orthorhombic Ca3Ga4Zn4 (Immm, No. 71); r2SCAN meta-GGA; hyperbolic bandwidth: 0.00 eV; average imaginary part of the interband relative permittivity (800–2500 nm): 28
cubic AgInPdZr (F-43m, No. 216); r2SCAN meta-GGA; ε1 at 633 nm: 1.3; imaginary permittivity ε″ at 633 nm: 12